Mn2Fe3GaS8 [R-3m]; GGA-PBEsol; density of states within about 0.4 eV of the Fermi level 0.799 states/eV per atom; spin polarisation near the Fermi level 37.88 %; shear modulus (Hill average) 34.96 GPa; Young's modulus (Hill average) 92.18 GPa; elastic constant C11 129.3 GPa; elastic constant C12 59.43 GPa
As2 Co1 Zr2 [No. 194]; DFT-LDA (remark: doubtful); spin polarisation near the Fermi level -20.48 %
Au1 Pt1 S2 [No. 10]; DFT-LDA; density of states within about 0.2 eV of the Fermi level 0.219 states/eV per atom
tetragonal CaTiO3, ε = -2.25% along [001], all other strain components zero; HSE (remark: doubtful); electron effective mass 0.75 electron masses
Fe2 Mn2 Ni1 Pd1 Pt2 [No. 12]; PET-OMat-S (machine-learned potential); shear modulus (Hill average) 69.98 GPa; Young's modulus (Hill average) 176.0 GPa; Poisson's ratio (Hill average) 0.257; longitudinal speed of sound in a polycrystal 4.270 km/s; transverse speed of sound in a polycrystal 2.441 km/s; elastic Debye temperature 337.2 K
Rh3 Zn2 [No. 166]; MACE-MPA-0 (machine-learned potential); shear modulus (Hill average) 56.38 GPa; Young's modulus (Hill average) 148.5 GPa; elastic constant C11 259.4 GPa; elastic constant C12 98.25 GPa; elastic constant C13 82.14 GPa; elastic constant C33 192.2 GPa
B4N3Sb [Amm2], on the lattice of B4N3As; HSE; density of states within about 0.2 eV of the Fermi level 0.067 states/eV per atom
Bi1 Na2 S2 Sc1 Se2 [No. 10], (001)-plane biaxial strain: +1.5%, cell clamped out of plane; HSE; theoretical band gap 2.4 eV
InAlSbAs [P3m1]; DFT-LDA; shear modulus (Hill average) 28.92 GPa; Young's modulus (Hill average) 74.33 GPa; elastic constant C11 99.93 GPa; elastic constant C12 41.18 GPa; elastic constant C13 29.36 GPa; elastic constant C33 119.0 GPa
TiIrSi [Pnma], +1% uniaxial strain along [001]; optB88-vdW; density of states within about 0.4 eV of the Fermi level 0.662 states/eV per atom
Ba1 F1 Ge1 [No. 166]; vdW-DF-cx; density of states within about 0.2 eV of the Fermi level 0.118 states/eV per atom
C5H3I2N [No. 42]; HSE06+D3(BJ); theoretical smallest direct gap 4.406 eV
Cd1 Hg3 Mg1 Se5 [No. 44], at 1.5 GPa; r²SCAN; lattice constant a 4.314 Å; lattice constant b 4.314 Å; lattice constant c 30.08 Å; density 6.723 g/cm³; mean distance to the nearest neighbour 2.617 Å; shortest distance from Cd to its first shell of neighbours 2.633 Å
B4P3Bi [Amm2]; r²SCAN; density 5.255 g/cm³; mean distance to the nearest neighbour 1.999 Å; lattice constant a 3.361 Å; lattice constant b 6.766 Å; lattice constant c 9.592 Å; mean distance from the Bi site to its 4 nearest neighbours 2.230 Å
ZrTiTa2N4 [Pmm2], -1% biaxial strain in the (001) plane; r²SCAN; lattice constant a 2.976 Å; lattice constant b 5.407 Å; lattice constant c 5.263 Å; density 10.92 g/cm³; mean distance to the nearest neighbour 2.174 Å; shortest distance from Ti to its first shell of neighbours 2.175 Å
La4AuAg2Ga [R-3m]; SevenNet-l3i5 (machine-learned potential); bulk modulus 52 GPa
Ge2 Pb1 Se2 Te1 [No. 156]; r²SCAN; volume 27 Å³ per atom
Au4 Cu3 Li1 [No. 139]; MACE-MPA-0 (machine-learned potential); bulk modulus 108 GPa
Ag1 Au1 In5 Pd5 [No. 8], under biaxial strain of +1% in the (100) plane; PET-OMAD-S (machine-learned potential); volume 20 Å³ per atom
Si4 Ti1 W1 Zr2 [No. 6]; GGA-PBEsol; formation energy -0.7 eV per atom
Al4 In1 P2 Sb3 [No. 44], -0.75% axial strain in the [001] direction; GGA-PBEsol; volume 26 Å³ per atom
Cu2 Ge3 [No. 194], lattice fixed to that of Au2Ge3; PET-OMAD-S (machine-learned potential); bulk modulus 32 GPa
C26H12Se8 [No. 2]; rVV10; volume 14 Å³ per atom
Cr1 Ga2 O8 Te1 [No. 65], under biaxial strain of +1.2% in the (001) plane; TM; volume 11 Å³ per atom